Simulation summary

(001) orthorhombic WNiSi surface (space group Pnma), 6.9 Å film by DFT (r2SCAN) -> calculated VBM–CBM gap 0.00 eV